DFT results

Formula; Symmetry; Theory; Volume [Å³ per atom]
Nb3RuMo4; #123; HISS; 15.9